First-principles data

SrAs₂S₄ (Cc, #9) was studied in r2SCAN+rVV10, where its energy spacing of the two uppermost valence bands equals 0.13 eV.

CuAuF₆ (R3̄, #148) was studied in DFT-r2SCAN, where its band gap pressure coefficient equals 64.9 meV/GPa, its calculated ∂Eg/∂(ln V) equals -1.31 eV, its calculated volume deformation potential of the minimum direct band gap equals -0.37 eV, its logarithmic derivative of the magnetic moment with respect to volume equals -0.95 and its bulk modulus of elasticity equals 20.3 GPa.

Within r2SCAN+U, Sr₁₂Ti₈O₂₇ (P1̄, #2) is found to have an effective electron mass in the a direction of 1.0 mₑ and an electron effective mass at 10° from c* of 1.9 mₑ.

Within DFT-r2SCAN, Zr₂CBi (P6₃/mmc, #194) is found to have a spectral width of the indefinite-permittivity range of 0.00 eV and an average interband ε₂ between 800 and 2500 nm of 28.

NiPdAgIn (F4̄3m, #216) was studied in DFT-r2SCAN, where its 3d-projected local density of states at the Fermi level per eV per nickel atom equals 0.83, its 4d-projected local density of states at the Fermi level per eV per palladium atom equals 0.27, its 4d-projected local density of states at the Fermi level per eV per silver atom equals 0.061, its 5s-projected local density of states at the Fermi level per eV per indium atom equals 0.064 and its 5p-projected local density of states at the Fermi level per eV per indium atom equals 0.45.

Within r2SCAN with spin–orbit coupling, Sr₄NiTaO₈ (Cmmm, #65) is found to have a μ₀M_spin of 0.06 T.

Within DFT-HSE06, ordered Cs₀.₅Na₀.₅MgAs (P4mm, #99) is found to have a calculated E_gap of 1.42 eV.

Within r2SCAN+rVV10, NaPu₅Br₁₂ (C2/m, #12) is found to have a calculated E_gap of 0.00 eV.

As measured, ZnSe (F-43m) has a band gap of 2.7 eV (p-type). 6H-ZnSe was studied in DFT-r2SCAN, where its r2SCAN gap without SOC equals 1.88 eV.

Within DFT-r2SCAN, Ba2Mg(BO3)2 (R-3m) is found to have an abs(CQ) for Mg of 1.16 MHz, a highest NQR transition frequency for Mg of 0.349 MHz, a principal EFG component Vzz at the B site of 2.65 ×10²¹ V/m², an EFG asymmetry parameter η at the B site of 0.00, an abs(CQ) for B of 2.60 MHz and a highest NQR transition frequency for B of 1.30 MHz.

Within r2SCAN+rVV10, La2ZnSb4 (P-4m2) is found to have a R at λ = 450 nm of 45 %, a R at λ = 550 nm of 45 %, a R at λ = 633 nm of 41 % and a R at λ = 650 nm of 40 %.

TlCeAuSe₃ (Cmcm, #63) was studied in r2SCAN+rVV10, where its volume per atom equals 26.5 Å³ per atom.

Within DFT-HSE06, AgSO₄ (P1̄, #2) is found to have a max abs(m) in Ag atomic spheres of 0.55 μ_B.

NaLiRuO₃ (C2/m, #12) was studied in DFT-HSE06, where its calculated direct gap Eg^dir equals 2.23 eV.

Within DFT-r2SCAN, V₂Pd₈Cu (Immm, #71) is found to have a NN V–Pd separation of 2.54 angstrom and a NN Pd–Cu separation of 2.59 angstrom.

Within DFT-r2SCAN, MgCu₂Au (Pmmn, #59) is found to have an enthalpy of formation of -0.21 eV/atom.

glaserite-type K₃ScV₂O₈ was studied in DFT-r2SCAN, where its abs(CQ) for V equals 3.38 MHz and its highest NQR transition frequency for V equals 0.724 MHz.

Within DFT-r2SCAN, Sr2RhIr3Si4 (P-4m2) is found to have a R at λ = 450 nm of 48 %, a R at λ = 550 nm of 51 %, a R at λ = 633 nm of 58 % and a R at λ = 650 nm of 59 %.

Within DFT-r2SCAN, SrCaCu (Cmcm) is found to have an electron occupation of the 3d subshell per copper atom of 9.9 and a barycentre of the filled part of the Cu 3d band referenced to the Fermi energy of -2.98 eV.

BaAg₄Ga₂ (Cmmm, #65) was studied in DFT-r2SCAN, where its optical dielectric constant (real part, 633 nm) equals -5.6 and its imaginary permittivity ε″ at 633 nm equals 16.

Mn₂(CO₃)₃ (P1, #1) was studied in r2SCAN+U shifted to the HSE06 gap, where its refractive index in the long-wavelength limit equals 1.82, its electronic contribution to the dielectric constant equals 3.32, its real refractive index (589 nm) equals 1.99, its long-wavelength birefringence equals 0.216, its optical birefringence at 589 nm equals 0.416 and its photon energy at which the direct absorption coefficient reaches 1 μm⁻¹ equals 2.41 eV.

Sc₂Ni₂Rh₄P (I4/mmm, #139) was studied in DFT-r2SCAN, where its principal EFG component Vzz at the Sc site equals -1.02 ×10²¹ V/m², its EFG asymmetry parameter η at the Sc site equals 0.00, its abs(CQ) for Sc equals 5.42 MHz, its highest NQR transition frequency for Sc equals 1.16 MHz, its principal EFG component Vzz at the Ni site equals 2.43 ×10²¹ V/m² and its EFG asymmetry parameter η at the Ni site equals 0.00.

Within DFT-r2SCAN, TaIr₄Al₃ (P4/mmm, #123) is found to have an optical dielectric constant (real part, 633 nm) of 5.9 and an imaginary permittivity ε″ at 633 nm of 20.

Within DFT-r2SCAN, Zr₃NiPt₂Zn₂Al (Amm2, #38) is found to have an unscreened plasma frequency of 3.42 eV, an rms Fermi velocity ⟨v_F²⟩^(1/2) of 3.65 ×10⁵ m/s, a resistivity–mean free path product (ρλ) of 17.6 ×10⁻¹⁶ Ω m², a smallest principal plasma frequency of 1.89 eV, a largest principal value of ωp of 5.10 eV and a best-axis ρλ of 9.08 ×10⁻¹⁶ Ω m².